DFT results

Compound  Symmetry  Case  Theory  V/N [Å³/atom]
Ti2CN  Pmmn, #59  -0.8% [100] uniaxial strain  GFN1-xTB (tight binding)  9.5